First-principles data

Cd4Hg2SeTe5 in #156 | DFT (PBEsol) | volume: 33 Å³/atom